Computed values

When Al5As3GaN3 (P3m1) is calculated with DFT-PBEsol, the volume per atom is 15.9 Å³ per atom.